Calculated properties

* 2H-LiNbS2, (11-20) surface plane, 5.0 Å thick layer: DFT-LDA theoretical band gap 0.00 eV
* Hf2ZrC3 (P-3m1), neutral point defect V_{Zr}, 24 atoms per supercell: DFT (PBEsol) mean outward displacement of first-shell atoms from the defect site 0.088 Å, largest displacement of a host atom 0.088 Å
* MgZnO2 (P4/mmm): DFT (r2SCAN) (remark: doubtful: it includes the strain energy of another functional's geometry) E_mix (ref. MgO and ZnO, both Fm-3m) -5.491 meV/atom
* tausonite (strontium titanium trioxide), neutral point defect Ti_{Sr}, 40 atoms per supercell, pure elements as reference: DFT (PBEsol) formation enthalpy 5.04 eV
* La4N3HF2 (Pm): DFT (PBEsol) theoretical band gap 1.33 eV
* Nb2InC MAX phase (P63/mmc), neutral C-on-In antisite, 32-atom cell: DFT (PBE) density of states N(E) averaged over approximately E_F ± 0.4 eV 0.466 states/eV per atom
* AlB3P4 (P-43m): DFT (PBEsol) (remark: doubtful) average high-frequency dielectric constant 10.09, directionally averaged long-wavelength refractive index 3.177
* Al3NPAs (Imm2): DFT (r2SCAN) unit-cell edge length a 3.676 Å, b-axis lattice constant 3.679 Å, unit cell dimension c 15.15 Å